MgBe3Cd2Se6 (P1) by mTASK -> electron band mass 0.28 m_e
CdMgS2Se2Zn2 (Cm, no. 8) by DFT (PBEsol) -> electron band mass 0.13 m_e
Sr3SeS2 (P-3m1) by DFT-LDA (remark: doubtful) -> electron band mass 0.38 m_e
AgBaSbSe3 (P2_1/m, no. 11) by DFT (PBEsol) -> electron band mass 0.26 m_e